DFT results

SiCH3* + H* → CH4* + Si* on the silicon-terminated (111) surface of NiSi2 / harmonic transition-state theory on RPBE//rev-vdW-DF2 / log10 of the forward rate constant in s⁻¹ (200 °C, per site at unit coverages): -6.2 / log10 of the forward rate constant in s⁻¹ (300 °C, per site at unit coverages): -2.7 / log10 of the forward rate constant in s⁻¹ (400 °C, per site at unit coverages): -0.3 / log10 of the backward rate constant in s⁻¹ (300 °C, per site at unit coverages): -6.7
α-quartz SiO2 (P3221), Ag on Si's site / HSE / distance from the Ag atom to its nearest neighbour, O (charge -2): 1.99 Å / displacement of the Ag atom from the lattice site (charge -2): 0.68 Å / distance from the Ag atom to its nearest neighbour, O (charge -3): 2.10 Å / displacement of the Ag atom from the lattice site (charge -3): 0.83 Å
H2 adsorbed on Al/Sc-terminated Al3Sc(111) precovered with 10.3 H per nm², 1.16 nm² cell / RPBE//rev-vdW-DF2 (remark: the same calculation in rev-vdW-DF2 missed its lab check on clean surfaces) / adsorption energy (negative if bound): 0.07 eV / change in adsorption energy from the clean surface (positive if weaker): 0.15 eV
La-doped polar orthorhombic Hf0.5Zr0.5O2 (Pca2₁) with La on 12.5% of cation sites and charge-compensating vacancies on 3.12% of O sites, stress-free, single Hf14Zr14La4O62 special quasirandom structure, collective polarization reversal through the Pbcm intermediate with oxygen crossing the cation planes / DFT-LDA (remark: the same calculation in r2SCAN+rVV10 missed its lab check; includes an atom's hop to another site; real films switch at far lower fields) / intrinsic coercive field from the path's steepest slope (forward): 16.2 MV/cm / intrinsic coercive field from the path's steepest slope (backward): 31.6 MV/cm